Al2 Mg1 S2 Se2 in R3̄m, #166 by r2SCAN+rVV10 => shear modulus 21.3 GPa, Young's modulus 54.0 GPa, Poisson ratio 0.26, density 3.18 g/cm³, hydrostatic bulk modulus 34.4 GPa, universal anisotropy index 1.9
Sr1 Zn2 in I4₁/amd, #141 by DFT (r2SCAN) => shear modulus 8.6 GPa, Young's modulus 24.1 GPa, Poisson ratio 0.40, density 4.77 g/cm³, hydrostatic bulk modulus 39.2 GPa, universal anisotropy index 5.2
Cu1 Fe1 La1 O6 in P1, #1 by r2SCAN+U => shear modulus 28.2 GPa, Young's modulus 74.8 GPa, Poisson ratio 0.33, density 4.72 g/cm³, hydrostatic bulk modulus 66.6 GPa, universal anisotropy index 0.97
Au1 Pd9 Ta2 in P4/mmm, #123 by DFT (r2SCAN) => shear modulus 83.1 GPa, Young's modulus 219 GPa, Poisson ratio 0.32, density 13.7 g/cm³, hydrostatic bulk modulus 201 GPa, universal anisotropy index 0.31
Mn3 Ni2 in P4/mmm, #123 by DFT (r2SCAN) => shear modulus 81.6 GPa, Young's modulus 202 GPa, Poisson ratio 0.24, density 7.28 g/cm³, hydrostatic bulk modulus 127 GPa, universal anisotropy index 0.82
Co3 Pd1 Sb12 in R3̄, #148 by DFT (r2SCAN) => shear modulus 53.6 GPa, Young's modulus 133 GPa, Poisson ratio 0.24, density 7.51 g/cm³, hydrostatic bulk modulus 86.8 GPa, universal anisotropy index 0.16
Cu1 Pd1 Sr1 Zn2 in Imm2, #44 by DFT (r2SCAN) => shear modulus 14.7 GPa, Young's modulus 41.1 GPa, Poisson ratio 0.40, density 6.69 g/cm³, hydrostatic bulk modulus 68.5 GPa, universal anisotropy index 0.95
GdFeO3-type BiRhO₃ by DFT (r2SCAN) => shear modulus 67.7 GPa, Young's modulus 182 GPa, Poisson ratio 0.34, density 9.82 g/cm³, hydrostatic bulk modulus 192 GPa, universal anisotropy index 0.53
Ba2 O5 Te2 in Pm, #6 by DFT (r2SCAN) => shear modulus 18.5 GPa, Young's modulus 48.8 GPa, Poisson ratio 0.32, density 5.43 g/cm³, hydrostatic bulk modulus 43.7 GPa, universal anisotropy index 0.73
Mo1 W5 in Cmmm, #65 by DFT (r2SCAN) => shear modulus 156 GPa, Young's modulus 400 GPa, Poisson ratio 0.29, density 17.7 g/cm³, hydrostatic bulk modulus 312 GPa, universal anisotropy index 0.04
Mg3Ga2Se6 in R3 by r2SCAN+rVV10 => shear modulus 17.1 GPa, Young's modulus 44.4 GPa, Poisson ratio 0.30, density 3.98 g/cm³, hydrostatic bulk modulus 37.0 GPa, universal anisotropy index 0.18
cubic Laves phase UIr₂ by DFT (r2SCAN) => shear modulus 100 GPa, Young's modulus 260 GPa, Poisson ratio 0.30, density 19.4 g/cm³, hydrostatic bulk modulus 213 GPa, universal anisotropy index 0.28; vs experimental value: density = 19.62 g/cm³ (MgCu2 type (C15), 293 K, X-ray powder diffraction)